Computed values

formula & symmetry & case & functional & theoretical energy gap [eV] \\
\hline
magnesium aluminum zirconium oxide (MgAl$_{2}$ZrO$_{6}$) & P4/mmm & - & HSE06@PBE & 3.87 \\
manganese cobalt boride (MnCoB$_{2}$) & Pmn2$_{1}$ & under uniaxial strain of +1% in the [100] direction, other dimensions fixed & LDA & 0.00 \\